[DFT-r2SCAN] ScCu4Si2 (P42/mnm): volume = 13.5 Å³ per atom